DFT results

Q: What does r²SCAN+rVV10 give for Mg-doped polar orthorhombic Hf₀.₅Zr₀.₅O₂ (Pca2₁) with Mg on 3.12% of cation sites and charge-compensating vacancies on 1.56% of O sites (coherent with the (111) plane of the polar phase at -2% biaxial strain, in its own most stable orientation, one SQS supercell (Zr₁₆Hf₁₅MgO₆₃))?
A: The effective coordination number of Mg is 5.5, the mean bond length of Mg is 2.081 Å, the effective coordination number of Hf is 6.7, the mean bond length of Hf is 2.114 Å, the effective coordination number of Zr is 6.7 and the mean bond length of Zr is 2.130 Å.

Q: What does r²SCAN+rVV10 give for interstitial N at the coincidence interface of tetragonal MoSi2(110) with two sheets of graphene (most stable site, one solute atom per 0.71 nm², matched at 4:13 surface cells, rotated by 13.9°, graphene strained by 2.1% and 1.8%) (remark: an idealized interface, with no sites tried inside the graphene)?
A: The shortest N-Si distance from the solute is 1.73 Å, the shortest N-Mo distance from the solute is 2.38 Å, the Bader charge of the N solute is -2.10 e, the Hirshfeld magnetic moment of the N solute is 0.00 μB and the Voronoi volume of the N solute is 12.5 Å³.

Task: estimate the HSE result for Cu on Ti's site in rutile TiO2 (P42/mnm) (charge +2, spin 5/2, about C1 symmetry, nucleus: O with 1 Cu at 1.97 Å and 2 Ti at 2.13 to 2.16 Å, 1.97 Å from the atom with the most spin, mean of 3 alike) (remark: a lower, rearranged state exists).
Answer: principal ¹⁷O hyperfine value (smallest in size) -3.44 MHz, principal ¹⁷O hyperfine value (middle in size) 12.9 MHz, principal ¹⁷O hyperfine value (largest in size) -66.7 MHz and core-polarization part of the isotropic ¹⁷O hyperfine coupling 27.1 MHz

Q: What does GGA-PBEsol give for the band of the antisymmetric Mo-F stretch of F bonded to Mo (4 modes per cell) at the reacting site before the step O-MoF5* + H2O → O-MoF4(OH)* + HF (earlier: MoF6 binds at O-H and loses F as HF) on surface-hydroxylated α-Al₂O₃(0001) with bridge-bonded OH at an areal density of 15.3 nm⁻² (computational cell 1.4 nm² in area) (remark: such values missed their lab check in r2SCAN+rVV10; less sure, as it couples to atoms that were held)?
A: The harmonic wavenumber (intensity-weighted mean) is 603 cm-1.

Q: What does HSE give for H adatom adjacent to a vacant Mo site in suspended monolayer 2H-MoSe₂ (remark: not checked against measurements)?
A: The formation energy when neutral (from H2 gas and bcc Mo) is 6.24 eV.

Task: estimate the GGA-PBEsol result for the band of the twist of CH2 bonded to two C (mixed with the rock of CH3 bonded to C; bend of CH bonded to two C and Ru; one mode per cell) at the reacting site after the step O-H* + Ru(EtCp)(dmpd) → O-Ru(EtCp)* + Hdmpd (dmpd = 2,4-dimethylpentadienyl) on (101) surface of α-cristobalite SiO₂ with 4.9 Q³ silanols/nm² (computational cell 1.6 nm² in area) (remark: such values missed their lab check in r2SCAN+rVV10; the product may have lower forms).
Answer: harmonic wavenumber 1227 cm-1

Q: What does r²SCAN+rVV10 give for tetragonal (P42/nmc) HfO₂ co-doped with 3.12 at.% Gd and 3.12 at.% Nb (cation basis) (unstressed, disorder represented by a single Hf₃₀GdNbO₆₄ quasirandom cell)?
A: The density is 10.369 g/cm³ and the effective polar phonon frequency is 154 cm-1.

Q: What does ωB97M-V/C-PCM//B3LYP-D4 give for the aqueous oxidation of the Ge-Ge bond of GeH2(GeH3)-GeH3 (a cluster model of germanium) by H2O2 with NH3 (3 further explicit waters, etchant at 1 mol/L, its parts already together, one-step oxidation) (remark: this method missed its lab check; the change with temperature is unreliable; probably too high, as this functional overestimates saddles with a long O-O bond; ωB97M-V's barriers for Ge and SiGe are far above those from measured etch rates)?
A: The log10 of the Eyring rate per bond in s⁻¹ (80 °C, 1 mol/L of preassociated etchant) is -11.0.

Q: What does HSE give for an O vacancy near the interface of amorphous HfO2 on amorphous InGa3Zn2O8 (0.1 Å into the amorphous HfO2 from interface 2, at a site bonded to 2 Hf + 1 In + 1 Zn, Fermi level at the VBM of amorphous InGa3Zn2O8, against O2 molecules) (remark: one site in one model; the defect moves or rebonds away from this site; not converged with the cell's size; a lower structure may be missing; not checked against measurements)?
A: The formation energy (charge +2) is -3.19 eV.

Task: estimate the ωB97M-V/SMD//B3LYP-D4 with 12 explicit outer waters result for the addition of one C₃H₃N₂⁻ ligand to [Cu(H₂O)₄]⁺ in water to form neutral [Cu(C₃H₄N₂)(OH)] with loss of 3 H₂O (ligand, in any protonation state: imidazole) (remark: this method missed its lab check; the method's mean absolute error on like measurements is 1.8 log units).
Answer: log10 of the binding constant at 25 °C 11.6 and standard Gibbs energy of reaction at 25 °C -66.3 kJ/mol

Task: estimate the ωB97X-D3(BJ) result for gaseous PhCHO⁺ (doublet, cation of: benzaldehyde).
Answer: Hirshfeld charge on the O atom -0.16 e, least positive Hirshfeld charge on one CH group 0.11 e, most positive Hirshfeld charge on one CH group 0.25 e, Hirshfeld charge on the C atom that bears no H 0.06 e, Hirshfeld spin population on the O atom 0.06 and lowest Hirshfeld spin population on one CH group -0.01

Q: What does DD-r²SCAN give for interstitial Rh in 4H-SiC (P63mc) (net spin 0 μB at charge +3 and 1 μB at charge +2) (remark: such values missed their lab check)?
A: The vertical emission energy if radiative (electron capture at charge +3) is 2.39 eV, the vertical photoionization energy (electron release from charge +2) is 3.24 eV, the vertical emission energy if radiative (hole capture at charge +2) is 0.26 eV and the vertical photoionization energy (hole release from charge +3) is 1.12 eV.

Q: What does B3LYP-D4/C-PCM give for the fourth transition state in the aqueous cleavage of the Si-O bond of SiF3-OSO2OH (a cluster model of SiO2 in sulfuric acid) by water (helped by H3PO4) (3 further explicit waters, etchant at 1 mol/L, associative path; at this point: Si-O breaks)?
A: The Si-O distance (bond to the leaving group) is 2.920 Å and the magnitude of the imaginary frequency is 48 cm-1.

Task: estimate the PBEsol on r²SCAN+rVV10 geometries result for a free-standing (001) film of 6 cation layers cut from tetragonal (P42/nmc) HfO2 (indexed on a 3.6 × 3.6 × 5.2 Å cell, with 1 NH3 taken up on each face per 25 Å² cell) (remark: not checked against measurements; the film left that phase as it relaxed, and what it became depends on the search).
Answer: excess energy per surface area (mean of both faces, relative to the crystal and free NH3 at 0 K) 0.406 J/m², energy relative to the bulk monoclinic (P21/c) phase and free NH3 at 0 K 242.1 meV per cation and energy change from the bare film (per NH3 taken up, negative if favorable) -1.647 eV

Q: What does ωB97M-V with measured sublimation enthalpies and rev-vdW-DF2's formation energy of the solid give for the reaction 2 Rh(Me-amd)(CO)2(g) + 9 AlH3(N(CH3)3)(g) → Rh2Al9(s) + 2 CH3NC(CH3)NCH2(g) + 9 N(CH3)3(g) + 4 CO(g) + 29/2 H2(g) (Me-amd: N,N'-dimethylacetamidinate) (remark: this method missed its lab check)?
A: The reaction enthalpy at 298 K is -1.60 eV.

Task: estimate the PBE0-D3(BJ)/SMD//B3LYP-D4 result for the aqueous oxidation of the Si-Si bond of SiH2(OH)-SiH2PH2 (a cluster model of phosphorus-doped silicon) by H2O2 (3 extra explicit H2O, [etchant] = 1 M, multistep oxidation pathway) (remark: this method missed its lab check; in ωB97M-V/SMD it lies below a neighboring minimum, so is no barrier from that side).
Answer: Gibbs energy of the first transition state relative to the separated reactants (Si-O forms and H transfer, 25 °C) 68.8 kJ/mol